Calculated properties

## half-Heusler SnRhTa, temperature: 900, doping: 20
scattering in proportion to the density of states in r2SCAN with spin-orbit coupling results
n-type Seebeck coefficient S (n = 10²⁰ cm⁻³, T = 900 K, scattering rate ∝ DOS): -156 μV K⁻¹
thermopower at p = 10²⁰ cm⁻³ and T = 900 K with a scattering rate proportional to the density of states: 354 μV K⁻¹